We ran r²SCAN+rVV10 on r²SCAN geometries on cleavage through a sheet of Al on Ru sites in the (0001) plane of Ru (P6_3/mmc) (7.9 Al atoms/nm² (1 per 2 primitive surface cells), charge-neutral supercell, cleaved between atomic layers 2.13 Å apart) (remark: not checked against measurements; r2SCAN probably overstates the clean faces' magnetism) and found that its rigid ΔW_sep per Al atom (doped minus pure crystal) is -0.99 eV, its σ_max of the rigid traction–separation curve (estimated at the r²SCAN peak position) is 35.6 GPa and its peak traction change Δσ_max/σ_max,0 relative to the pure crystal (estimated at the r²SCAN peak opening) is -15.3 %.